{"formula": "Ga₇P₂Bi₄Sb", "sg": "#160", "xc": "PET-OMAD-S (machine-learned potential)", "bulk modulus [GPa]": 48}
{"formula": "NbSrNO₂", "sg": "#99", "xc": "PBEsol", "bulk modulus [GPa]": 110}
{"formula": "ZrSi₅N₈", "sg": "#216", "xc": "PBEsol", "bulk modulus [GPa]": 269}
{"formula": "Al₆Au₆Ti", "sg": "#71", "xc": "PET-OMat-S (machine-learned potential)", "bulk modulus [GPa]": 109}
{"formula": "Nb2WMo", "sg": "Fm-3m", "xc": "SevenNet-l3i5 (machine-learned potential)", "bulk modulus [GPa]": 228}
{"formula": "Be₂Cd₃Se₄Te", "sg": "#44", "xc": "PBEsol", "bulk modulus [GPa]": 53}
{"formula": "AlCo₆Mg₅", "sg": "#71", "xc": "PBEsol", "bulk modulus [GPa]": 98}
{"formula": "Nb", "sg": "Im-3m", "xc": "BEEF-vdW", "bulk modulus [GPa]": 168, "experiment": "bulk modulus 170.2 GPa (bcc)"}